{"formula": "monoclinic HfO2", "sg": "P21/c", "case": "In on Hf's site next to a vacancy of O, charge +2, spin 1/2, on the O site with 3 Hf at a mean 2.08 Å, about C1 symmetry, nucleus: Hf with 7 O at 2.06 to 2.24 Å, 3.38 Å from the atom with the most spin", "xc": "HSE06", "remark": "the isotropic part lacks core polarization", "hafnium-177 hyperfine interaction tensor eigenvalue closest to zero [MHz]": -2.56, "principal component of A(¹⁷⁷Hf) with the second-largest magnitude [MHz]": -2.75, "largest-magnitude principal value of the ¹⁷⁷Hf hyperfine tensor [MHz]": -2.98}